Simulation summary

Compound; Space group; Case; Method; Remark; Zr-91 spin-dipolar hyperfine constant A_dip (A∥ = A_iso + 2A_dip) [MHz]
monoclinic ZrO2; P21/c; Ca on Zr's site next to interstitial H, charge 0, spin 1/2, about C1 symmetry, nucleus: Zr with 7 O at 2.07 to 2.23 Å, 3.56 Å from the atom with the most spin, mean of 2 alike; r2SCAN on HSE06 geometries; "this charge is never the stable one; the isotropic part lacks core polarization; in a test radical the isotropic part was over 25% off the all-electron value"; -0.58
ordered Hf0.5Zr0.5O2; Pc; fluorine–titanium defect pair (F_O–Ti_Hf), polar orthorhombic phase, Hf and Zr in alternate (001) planes, charge 0, spin 1/2, on the O site with 2 Hf and 1 Zr at a mean 2.11 Å, about C1 symmetry, nucleus: Zr with 7 O at 2.04 to 2.25 Å, 3.35 Å from the atom with the most spin; PBEsol on HSE06 geometries; "hardly checked against measurements for such a metal; the isotropic part lacks core polarization"; -0.04